r²SCAN+rVV10 predicts that the reaction In-O-H* + ZrCl4 → In-O-ZrCl3* + HCl (next cycle's ligand exchange; following O-H* + InMe3 → O-InMe2* + CH4 and then O-InMe2* + H2O → O-InMe(OH)* + CH4 and then O-InMe(OH)* + H2O → O-In(OH)2* + CH4; the grafted In is bonded to one O and one OH of the surface) on α-cristobalite SiO2(101) surface with 4.9 single silanol groups/nm² (periodic cell with a 1.63 nm² cross section) (remark: the starting surface has a lower form) has a product bond length r(Zr–O) for the newly formed bond of 1.89 Å.